Computed values

HSE06 predicts that an Ga2Al-coordinated Se replacing an N dangling-bond atom near the SiO₂/Al₀.₂₅Ga₀.₇₅N interface on the polar faces of Al₀.₂₅Ga₀.₇₅N (d = 1.1 Å into Al₀.₂₅Ga₀.₇₅N, interface 2: N-polar Al₀.₂₅Ga₀.₇₅N(0001̄)/SiO₂) (remark: one site in one model; this method missed its lab check) has a (+1/0) charge transition level above the VBM of Al₀.₂₅Ga₀.₇₅N of 0.22 eV.
PBEsol gives the band of the skeletal bend at CH bonded to two C and Hf (the lower in wavenumber of 2 such; 2 modes per cell) at the reacting site after the step HfCp(NMe2)3 → Hf(C5H5)(NMe2)2* + NMe2* on clean p(2×2)-reconstructed Si(100) surface with asymmetric dimers (1.2 nm² supercell) (remark: not checked against measurements; the product may have lower forms; rough, from few k-points) an IR intensity per cell summed over both in-plane directions of 2.0 km/mol.
PBE0-D3(BJ) on r²SCAN+rVV10 geometries predicts that the reaction Si-O + NH3 → Si-NH2 + H-O of one molecule with one Si-O bond in BSG (Si₃₀B₈O₇₂, B:Si = 4:15) (a single typical 1.61 Å bond between the attacked Si (bound to 4 O) and the leaving O (bound to 2 Si, bond angle 153°)) (remark: barely checked against measurements; the glass is a bond-switching model; other bonds change too; probably about 0.2 eV too low, to judge by coupled cluster on molecules; includes the molecule's move from another atom, where it may react more easily) has an activation energy relative to the molecule's lowest-energy state next to the bond of 2.30 eV.
PBEsol on HSE06 geometries gives a defect pair of tungsten incorporated on the indium sublattice and a vacancy on the indium sublattice in c-In₂O₃ (S = 1/2 center of charge +1 and roughly C1 symmetry, on one In site coordinated by 6 O at 2.18 Å on average and another by 6 O at 2.19 Å on average) (remark: this charge is never the stable one) a total net spin on indium atoms of -0.02 electrons, a total net spin on oxygen atoms of 1.02 electrons and a total net spin on tungsten atoms of 0.00 electrons.
r²SCAN+rVV10//rev-vdW-DF2 predicts that the RuF₅* → RuF₄* + F* step on Al-terminated RuAl(100) at a CH₃CH(CH₂)CH₃ precoverage of 2.8 nm⁻² (1.07 nm² surface supercell) (remark: the same calculation in rev-vdW-DF2 missed its lab check on clean surfaces' barriers; it may split as it lands) has an activation energy (Ea) relative to the adsorbed reactant state of 0.82 eV.
HSE06 gives C on O's site next to W on Hf's site in monoclinic HfO2 (P21/c) (charge +1, spin 1/2, on the O site with 4 Hf at a mean 2.20 Å, about C1 symmetry, nucleus: O with 1 W at 1.96 Å and 2 Hf at 2.15 to 2.16 Å, 2.62 Å from the atom with the most spin) (remark: this charge is never the stable one) an integrated p spin density inside the atomic PAW sphere of 0.023 electrons.
B3LYP-D4/C-PCM with 12 explicit outer waters predicts that the aqueous [Au(C₁₀H₁₃N₂O₈)(OH)]⁻ ion (square planar, singlet, ligand bound by 1 amine N and 2 carboxyl O, protonated at carboxyl O; ligand, in any protonation state: ethylenediaminetetraacetate) has a mean Au–O_carboxyl distance of 2.012 angstrom, an Au–N(ligand amine) distance (mean) of 2.088 angstrom, an average Au–O distance to the hydroxo ligands of 1.994 angstrom, a number of hydrogen bonds donated to outer-sphere water molecules of 1 and a number of HOH···solute hydrogen bonds from the outer waters of 9.
r²SCAN-D4/SMD//B3LYP-D4 gives aqueous Ge–N bond cleavage by HF and H₃O⁺ in the GeF₃-NH₂ cluster model of an oxidized germanium nitride surface (with 3 extra waters treated explicitly, 1 mol L⁻¹ preassembled etchant, via an associative path other than the lowest path identified) (remark: this method missed its lab check; rough, as a constrained structure stands in for a saddle) a ΔG‡ at 25 °C (maximum rise in G from the reactants or any prior minimum) of 98.4 kJ mol⁻¹.
r²SCAN on r²SCAN+rVV10 geometries gives a surface O atom (bonded to Si; accepting an H bond from O; 0.7 Å below the adsorbate-free surface's top heavy atom) beside intact adsorbed OH on amorphous SiO2 with 4.1 OH per nm² (coverage 0.69 per nm²) (remark: one small patch, and a learned potential made the glass; the surface is metastable, as it has a lower form; a bond of the surface opens) an atoms-in-molecules (AIM) charge on O in the ground state of -0.88 e and a local spin magnetic moment on O in the ground state of 0.69 μB.
HSE06 predicts that an N atom (bonded to 3 Ga at 1.91 to 1.92 Å; 0.0 Å from the defect's centre; 1.0 Å into the GaN from the interface at the N face (000-1) of GaN) at an N dangling bond (backed by three Ga) (charge 0; spin moment 1 μB; 1.0 Å into the GaN from the interface at the N face (000-1) of GaN) in a stack of Si₃N₄/GaN system (polar GaN orientations) (remark: one small model of the interface) has a ground-state IAO charge of N of -0.60 e.
HSE06 gives a cobalt interstitial in monoclinic ZrO₂ (most stable configuration on the diffusion path) (remark: a rival form or path lies close; not checked against measurements) a trace of the relaxation volume tensor for q = +2, EF at the VBM of 5.9 Å^3 and a relaxation volume for q = +2, EF at the CBM of 4.7 Å^3.
r²SCAN+rVV10//rev-vdW-DF2 predicts that *CH₃N(CH₃)CHCH₂ → *N(CH₃)₂ + *CH₂CH on the Al-terminated (100) facet of NiAl (remark: not checked against measurements) has a ΔE_rxn (species adsorbed separately) of -0.47 eV.
ωB97X-D3(BJ) gives the transition state of the gas-phase protolysis Ti(CH3CH(CH3)O)4 + HCOOH → Ti(CH3CH(CH3)O)3(HCOO) + CH3CH(CH3)OH (reaction path with spin multiplicity 1) a magnitude of the imaginary vibrational frequency of 258 cm⁻¹ and a Hirshfeld partial charge summed over the first reactant's atoms of 0.04 e.
r²SCAN+rVV10 gives a single Pd adatom on clean InAs(110) a closest As separation at the diffusion saddle point (lowest-barrier hop) of 2.52 angstrom, a hTS of the easiest hop (zero at the clean surface's outermost atom) of -0.38 angstrom, a net atomic charge from Bader analysis at the saddle of the easiest hop of -0.24 e and a magnitude of the adatom's Hirshfeld spin moment at the transition state of the lowest-barrier hop of 0.00 μB.
r²SCAN+rVV10//rev-vdW-DF2 predicts that bond cleavage in AlH(CH₃)₂* yielding Al(CH₃)₂* and H* on the Al/Rh-terminated (110) facet of RhAl decorated with Rh adatoms at 15.8 nm⁻² (1.01 nm² surface supercell) (remark: the same calculation in rev-vdW-DF2 missed its lab check on clean surfaces' barriers; the top lies below the separated reactants or products) has a transition-state energy referenced to the vapor-phase reactant of -3.54 eV.
HSE06 on r²SCAN geometries gives an O atom (bonded to 2 In and 1 Ga at 1.82 to 2.19 Å) in amorphous oxide of In and Ga in the atomic ratio 2:1 (non-defective cell, melt-quench realization 4) (remark: such values missed their lab check; a learned potential made the glass) a ¹⁷O NMR quadrupolar coupling parameter C_Q of 5.50 MHz.
r²SCAN+rVV10 gives the reaction CH3* + H* → CH4(g) (recombinative desorption) at two top atoms that face each other across a trough (Ga-CH3 and As-H) on otherwise unpassivated GaAs(110) surface (surface cell area 1.35 nm²) a transition-state interatomic distance of the C–H bond made in the reaction of 1.54 angstrom, a transition-state interatomic distance of the Ga–C bond broken in the reaction of 2.17 angstrom, a transition-state interatomic distance of the As–H bond broken in the reaction of 1.79 angstrom and a lower bound on the imaginary frequency of the transition state of 1219 cm⁻¹.
r²SCAN on HSE06 geometries gives a defect pair of hafnium incorporated on the aluminum sublattice and hafnium incorporated on the aluminum sublattice in AlN (charge -1, spin 1/2, about Cs symmetry, nucleus: Al with 4 N at 1.86 to 1.90 Å, 3.3 Å from the atom with the most spin, mean of 2 alike) a ²⁷Al CQ of 2.19 MHz and a Voronoi spin population of the atom of 0.007 electrons.
r²SCAN+rVV10 predicts that one He atom in amorphous SiOₓ with x = 1.75 (modelled as Si40O70) (at one cell's lowest site, centred 3.12 Å from the nearest atom of the undisturbed glass, closest contact He to O 3.12 Å, at rest) (remark: the glass is a bond-switching model; a structure isn't fully relaxed) has a QTAIM charge of He of -0.01 e, a maximum displacement d_max of any glass atom of 0.02 angstrom and a strain energy stored in the glass of 0.00 eV.
HISS predicts that a Si dangling bond (backed by two Si and one Ge) near the interface of SiO2 on Si0.5Ge0.5(001) strained to Si (0.8 Å into the Si0.5Ge0.5 from interface 2, total charge 0, reaction: Si• + H2 → Si-H + H) (remark: one path at one site in one model; the same calculation in HSE06 missed its lab check) has a reaction energy at infinite separation of reactants and products of 1.08 eV.
PBEsol gives O diffusion along the coincidence interface of Rh(111) with TiN(001) (16:11 surface unit cells, twist angle 4.3°, in-plane strain in TiN of 2.4% and -0.8%) (remark: the same calculation in r2SCAN missed its lab check; an idealized interface) an energy change on segregation from the lowest-energy site in bulk Rh (negative if energetically favourable) of -2.09 eV.
LAK on r²SCAN geometries predicts that an O atom (bonded to 3 Ga; 2.75 Å from the defect) at interstitial H (charge -1; as H on metal; nearest metals Ga at 1.5 Å, Ga at 2.2 Å, Ga at 2.6 Å, Ga at 3.2 Å and Ga at 3.3 Å) in amorphous In-Ga oxide (In:Ga = 1:5) (remark: such values missed their lab check; a learned potential made the glass; usually not the lowest form at this charge) has a ¹⁷O NMR quadrupolar coupling parameter C_Q of 2.79 MHz.
r²SCAN predicts that Zn₂SnO₄ (P₄₁₂₂):Ti_Zn 12.5%, 3.1×10²¹ cm⁻³ (neutral impurity under periodic boundary conditions, site surrounded by 6 O, cell held at the undoped r2SCAN lattice, without spin-orbit coupling) (remark: not checked against measurements) has a height of the Fermi level above the conduction band bottom for rigid-band doping of the pure crystal to the same free-electron density of 1.912 eV and a rigid-band density of states at the Fermi level of the undoped host at the same electron concentration of 3.6e+21 per eV per cm³.
B3LYP-D4/C-PCM gives the second transition state in the aqueous cleavage of the Si-N bond of Si(NHSiH₃)(OH)₂-NHSiH₃ (a cluster model of silicon nitride) by acid hydrolysis with H₃O⁺ (3 further explicit waters, etchant at 1 mol/L, associative path; at this point: H transfer) a length of the Si–N bond to the leaving group of 1.991 angstrom.